Computed values

[r²SCAN] tetragonal YRe4Si2 (yttrium rhenium silicide) (space group P4_2/mnm): interband ε2 (0.5 eV) = 24, interband ε2 (0.75 eV) = 14, interband ε2 (1 eV) = 19, interband ε2 (1.25 eV) = 21, interband ε2 (1.5 eV) = 19, interband ε2 (2 eV) = 19
[r²SCAN] orthorhombic Ba-Pt-Cu-Al compound BaPtCuAl5 (space group Imm2): interband ε2 (0.5 eV) = 36, interband ε2 (0.75 eV) = 36, interband ε2 (1 eV) = 25, interband ε2 (1.25 eV) = 27, interband ε2 (1.5 eV) = 23, interband ε2 (2 eV) = 22
[r²SCAN] tetragonal Sr-Cu-Zn-Ga compound Sr2Cu4ZnGa3 (space group P-4m2): interband ε2 (3 eV) = 5.8, interband ε2 (5 eV) = 5.1
[r²SCAN] cubic Ru-Pt-Al compound RuPtAl2 (space group Fm-3m): interband ε2 (0.5 eV) = 21, interband ε2 (0.75 eV) = 28, interband ε2 (1 eV) = 25, interband ε2 (1.25 eV) = 22, interband ε2 (1.5 eV) = 19, interband ε2 (2 eV) = 14
[r²SCAN+rVV10] SrPtBi (space group P-6m2): interband ε2 (0.5 eV) = 2.7, interband ε2 (0.75 eV) = 2.3, interband ε2 (1 eV) = 6.4, interband ε2 (1.25 eV) = 18, interband ε2 (1.5 eV) = 20, interband ε2 (2 eV) = 7.3
[r²SCAN] rhombohedral Mg-Rh-Sn compound Mg3Rh4Sn (space group R-3m): interband ε2 (0.5 eV) = 21, interband ε2 (0.75 eV) = 22, interband ε2 (1 eV) = 20, interband ε2 (1.25 eV) = 20, interband ε2 (1.5 eV) = 20, interband ε2 (2 eV) = 15
[r²SCAN] orthorhombic Sr-Mg-Pt compound Sr2MgPt (space group Cmcm): interband ε2 (3 eV) = 4.9, interband ε2 (5 eV) = 2.9
[r²SCAN] tetragonal CeFeGe3 (cerium iron germanide) (space group I4mm): interband ε2 (3 eV) = 17, interband ε2 (5 eV) = 13
[r²SCAN] rhombohedral Sr-Pd-Au compound Sr2Pd2Au15 (space group R-3m): interband ε2 (3 eV) = 9.4, interband ε2 (5 eV) = 4.2
[r²SCAN] Pd5Si (space group C2/m): interband ε2 (3 eV) = 10, interband ε2 (5 eV) = 5.2
[r²SCAN] monoclinic ordered W0.5Mo0.5Rh2 (space group C2/m): interband ε2 (0.5 eV) = 62, interband ε2 (0.75 eV) = 56, interband ε2 (1 eV) = 54, interband ε2 (1.25 eV) = 50, interband ε2 (1.5 eV) = 47, interband ε2 (2 eV) = 42
[r²SCAN] monoclinic ScZn11Ge (scandium zinc germanide) (space group C2/m): interband ε2 (0.5 eV) = 82, interband ε2 (0.75 eV) = 59, interband ε2 (1 eV) = 59, interband ε2 (1.25 eV) = 54, interband ε2 (1.5 eV) = 44, interband ε2 (2 eV) = 39